| Formula | Space group | Theory | Result |
|---|---|---|---|
| hexagonal CdS(101̄0)/GaAs(111)B stack | - | r2SCAN+rVV10 with HSE06 band edges | E_v(CdS) - E_v(GaAs) -1.01 eV; E_c(CdS) - E_c(GaAs) -0.127 eV |
| P-4m2 CdZnTe2(100) [zincblende (110)] on P-31m PbSb2O6(10-11) | - | r2SCAN+rVV10 | work of separation 0.466 J m-2; closest atomic contact across the interface 2.19 Å; interface dipole -0.206 eV |
| Sc4In2O9 | P-3c1 | r2SCAN | formation energy from the elements -3.15 eV atom⁻¹ |
| CaZrO₃/CaₓPb₁₋ₓSnO₃ (x = 0.5) interface, strained to SrTiO₃ (001) | - | a dielectric-dependent hybrid with spin–orbit coupling | E_v(CaZrO₃) - E_v(Ca₀.₅Pb₀.₅SnO₃) -1.17 eV; theoretical bandgap of CaZrO₃ 6.23 eV; theoretical bandgap of Ca₀.₅Pb₀.₅SnO₃ 3.51 eV |